DFT results

ZrAg2KCsS4 (space group P2, monoclinic) by rSCAN => computed band gap Eg 2.3 eV
Sr2AuAg (space group P4/mmm) by r2SCAN => phonon contribution to the basal-plane electrical resistivity at 300 K 15.56 uOhm cm, phonon-limited resistivity along the c axis at 300 K 14.47 uOhm cm, λe-ph 0.389, electron MFP at 300 K 8.299 nm
Zn5BeTe6 (space group P3m1, trigonal) by PBEsol => atomic volume 27 Å³/atom
Ga2InAs3 (space group C2221, orthorhombic) by HSE06 => computed band gap Eg 0.9 eV
CoSc4 (space group I4/m, tetragonal), +1% biaxial strain in the (100) plane, other dimensions held by MACE-MPA-0 (machine-learned potential) (remark: without LO-TO splitting) => top zone-centre optical mode 200 cm⁻¹
PbNd3N (space group Pm-3m, cubic) by r2SCAN => density of states N(E) averaged over approximately EF ± 0.2 eV 2.852 states/eV per atom, spin polarization near the Fermi level 99.07 %, largest local magnetic moment (spin contribution) 3.356 μ_B
Cd3HgF8 (space group Pm) by PBEsol => atomic volume 12 Å³/atom
Pd2Ta5 (space group I4/mmm, tetragonal), +2.4% biaxial strain in the (001) plane, other dimensions held by OFR2 => density of states N(E) averaged over approximately EF ± 0.2 eV 0.896 states/eV per atom, total energy per atom referenced to zero strain 26.84 meV per atom, average of the two in-plane principal stresses (tension taken as positive) 10.13 GPa
PdTi5 (space group P4/mmm, tetragonal) by r2SCAN => ΔEf -0.2 eV per atom
SnNiLuLi (space group F-43m, cubic) by PBEsol (remark: without LO-TO splitting) => top zone-centre optical mode 392 cm⁻¹
Pb5SnPt6 (space group R32, rhombohedral) by r2SCAN+SOC => density of states N(E) averaged over approximately EF ± 0.4 eV 0.432 states/eV per atom, mixing energy relative to PtSn and PtPb in the P63/mmc structure -1.403 meV per atom
AuPdSrSi2 (space group I-4m2, tetragonal) by PBEsol => atomic volume 19 Å³/atom
ScK3Cl6 (space group R-3, rhombohedral), +1.6% uniaxial strain along [0001] by HSE06 => mean transverse strain ε_trans -0.375 %
InSc2N3 (space group P-3m1, trigonal) by TM => atomic volume 12 Å³/atom
V4InAlC2 (space group P-6m2) by MACE-MPA-0 (machine-learned potential) (remark: without LO-TO splitting) => top zone-centre optical mode 549 cm⁻¹
Sr2Au2ZnSi5 (space group Amm2), +1% uniaxial strain along [100] by PBEsol => frequency of the lowest Γ-point optical mode (negative values denote imaginary frequencies) 69.91 cm⁻¹
KSe (space group P63/mmc, hexagonal) by Hartree-Fock (remark: without LO-TO splitting) => top zone-centre optical mode 281 cm⁻¹
RhNiSb (space group P4/nmm) by r2SCAN+rVV10 => density of states N(E) averaged over approximately EF ± 0.2 eV 0.156 states/eV per atom
Mn2BaSbAs (space group I4mm, tetragonal) by r2SCAN (remark: not the ground state; doubtful: it relaxed to a cell whose proportions differ from the given one's by over 8%) => density of states N(E) averaged over approximately EF ± 0.2 eV 0.552 states/eV per atom, spin polarization near the Fermi level -36.33 %, largest local magnetic moment (spin contribution) 4.224 μ_B
ZnIn2S2TeSe (space group P1) by PBEsol => ΔEf -0.5 eV per atom
ordered Sb2Se0.5S0.5 (space group P-1, triclinic) by r2SCAN+rVV10 => frequency of the lowest Γ-point optical mode (negative values denote imaginary frequencies) 33.27 cm⁻¹
Ru2PtTi (space group P4/mmm, tetragonal) by SOGGA => atomic volume 14 Å³/atom
AgCuBa2Ge6 (space group Amm2, orthorhombic) by MACE-MPA-0 (machine-learned potential) (remark: without LO-TO splitting) => top zone-centre optical mode 172 cm⁻¹
ZnRh2Ba2 (space group R-3m, rhombohedral) by SevenNet-0 (machine-learned potential) (remark: doubtful: it relaxed to a cell whose proportions differ from the given one's by over 8%) => frequency of the lowest Γ-point optical mode (negative values denote imaginary frequencies) 32.71 cm⁻¹